First-principles data

HSE06 hybrid DFT predicts that PbTiO3 (Imma) has a calculated E$_g$ (direct) of 2.68 eV, a bandgap calculated with spin–orbit coupling (SOC) of 2.64 eV and a calculated direct band gap with SOC of 2.65 eV.

HSE06 hybrid DFT predicts that CsAg$_2$BiS$_3$ (P2$_1$/c, No. 14) has a calculated E$_g$ (direct) of 1.82 eV, a bandgap calculated with spin–orbit coupling (SOC) of 1.25 eV and a calculated direct band gap with SOC of 1.34 eV.

HSE06 hybrid DFT gives Cs$_2$Cu$_3$TiF$_{12}$ (P2$_1$/c, No. 14) a calculated E$_g$ (direct) of 4.95 eV.

HSE06 hybrid DFT gives Ga2SbP (P-4m2) a calculated E$_g$ (direct) of 0.86 eV, a bandgap calculated with spin–orbit coupling (SOC) of 0.68 eV and a calculated direct band gap with SOC of 0.68 eV.

HSE06 hybrid DFT gives AgGaP$_2$O$_7$ (P2$_1$/c, No. 14) a calculated E$_g$ (direct) of 4.94 eV and a bandgap calculated with spin–orbit coupling (SOC) of 4.87 eV.

HSE06 hybrid DFT predicts that RbTlS$_4$ (P1, No. 1) has a calculated E$_g$ (direct) of 2.60 eV, a bandgap calculated with spin–orbit coupling (SOC) of 2.26 eV and a calculated direct band gap with SOC of 2.50 eV.

GW (G₀W₀@r2SCAN) predicts that ordered Mg$_{0.5}$Cd$_{0.5}$S (R3m, No. 160) has a calculated E$_g$ (direct) of 3.47 eV, a quasiparticle weight at the valence band maximum of 0.78, a CBM quasiparticle weight Z of 0.82, a bandgap calculated with spin–orbit coupling (SOC) of 3.45 eV and a calculated direct band gap with SOC of 3.45 eV.

HSE06 hybrid DFT gives La4O4ICl3 (P4mm) a calculated E$_g$ (direct) of 4.82 eV, a bandgap calculated with spin–orbit coupling (SOC) of 4.49 eV and a calculated direct band gap with SOC of 4.49 eV.

HSE06 hybrid DFT gives KF·2H$_2$O (Pmc2$_1$, No. 26) a calculated E$_g$ (direct) of 7.49 eV and a bandgap calculated with spin–orbit coupling (SOC) of 7.27 eV.

HSE06 hybrid DFT predicts that C$_{10}$H$_9$CuN$_3$O$_6$PV (P-1, No. 2) has a calculated E$_g$ (direct) of 2.85 eV.

HSE06 hybrid DFT gives AgBiSF$_2$ (Cmcm, No. 63) a calculated E$_g$ (direct) of 3.71 eV, a bandgap calculated with spin–orbit coupling (SOC) of 2.86 eV and a calculated direct band gap with SOC of 3.37 eV.

HSE06 hybrid DFT predicts that C$_{14}$H$_{16}$CoN$_6$O$_4$S$_2$ (P-1, No. 2) has a calculated E$_g$ (direct) of 3.71 eV.

HSE06 hybrid DFT predicts that Tl2LiAsBr6 (R-3) has a calculated E$_g$ (direct) of 3.54 eV, a bandgap calculated with spin–orbit coupling (SOC) of 3.18 eV and a calculated direct band gap with SOC of 3.45 eV.

HSE06 hybrid DFT predicts that Cs3Pb2US6 (C2/m) has a calculated E$_g$ (direct) of 2.27 eV.

HSE06 hybrid DFT predicts that Cs$_2$PuO$_4$ (I4/mmm, No. 139) has a calculated E$_g$ (direct) of 2.71 eV.

HSE06 hybrid DFT gives Rb2KGaAs2 (Ibam) a calculated E$_g$ (direct) of 1.27 eV and a bandgap calculated with spin–orbit coupling (SOC) of 1.23 eV.

HSE06 hybrid DFT gives Ba$_2$PuO$_6$ (C2/m, No. 12) a calculated E$_g$ (direct) of 0.94 eV.

HSE06 hybrid DFT predicts that NaPrP$_2$S$_6$ (P2$_1$/c, No. 14) (remark: 4f levels left out) has a calculated E$_g$ (direct) of 3.87 eV.

HSE06 hybrid DFT gives TaNbO$_5$ (Pnma, No. 62) a calculated E$_g$ (direct) of 3.94 eV, a bandgap calculated with spin–orbit coupling (SOC) of 3.93 eV and a calculated direct band gap with SOC of 3.93 eV.

HSE06 hybrid DFT gives Ca$_3$In$_2$P$_4$ (Pnnm, No. 58) a calculated E$_g$ (direct) of 1.48 eV and a bandgap calculated with spin–orbit coupling (SOC) of 1.48 eV.

HSE06 hybrid DFT gives V$_5$O$_9$ (P1, No. 1) a calculated E$_g$ (direct) of 1.44 eV. When V5O9 (P-1) is measured, the band gap is 0.2 eV.

HSE06 hybrid DFT predicts that ScAlCl$_6$ (C2, No. 5) has a calculated E$_g$ (direct) of 5.34 eV and a bandgap calculated with spin–orbit coupling (SOC) of 5.20 eV.

HSE06 hybrid DFT gives VO(H$_2$PO$_2$)$_2$·H$_2$O (C2/c, No. 15) a calculated E$_g$ (direct) of 4.29 eV.

HSE06 hybrid DFT predicts that Mg$_2$NiF$_6$ (P4$_2$/mnm, No. 136) has a calculated E$_g$ (direct) of 6.64 eV.

HSE06 hybrid DFT gives ordered K$_{0.5}$Na$_{0.5}$F (R-3m, No. 166) a calculated E$_g$ (direct) of 8.32 eV and a bandgap calculated with spin–orbit coupling (SOC) of 8.31 eV.

HSE06 hybrid DFT gives RbMnP2Se7 (P1) a calculated E$_g$ (direct) of 0.54 eV.

HSE06 hybrid DFT predicts that Na$_4$Be$_3$O$_5$ (C2/c, No. 15) has a calculated E$_g$ (direct) of 5.13 eV and a bandgap calculated with spin–orbit coupling (SOC) of 5.00 eV.

r2SCAN meta-GGA gives UO$_2$(HSO$_4$)$_2$ (P2$_1$/c, No. 14) a calculated E$_g$ (direct) of 2.90 eV and a bandgap calculated with spin–orbit coupling (SOC) of 2.44 eV.

HSE06 hybrid DFT predicts that Li$_3$Cr$_2$(PO$_4$)$_2$F$_2$ (P-1, No. 2) has a calculated E$_g$ (direct) of 2.71 eV.

HSE06 hybrid DFT gives Mg$_2$GeO$_4$ (Imma, No. 74) a calculated E$_g$ (direct) of 5.06 eV and a bandgap calculated with spin–orbit coupling (SOC) of 4.94 eV. Measurements on Mg2GeO4 (spinel, Fd-3m) find an optical gap of 5.1 eV (film, spectroscopic ellipsometry).

r2SCAN meta-GGA predicts that Li2Rh2US6 (C2/m) has a calculated E$_g$ (direct) of 0.37 eV and a bandgap calculated with spin–orbit coupling (SOC) of 0.27 eV.

GW (G₀W₀@r2SCAN) gives Cd$_2$ZnS$_3$ (Imm2, No. 44) a calculated E$_g$ (direct) of 2.58 eV, a quasiparticle weight at the valence band maximum of 0.77, a CBM quasiparticle weight Z of 0.81, a bandgap calculated with spin–orbit coupling (SOC) of 2.57 eV and a calculated direct band gap with SOC of 2.57 eV.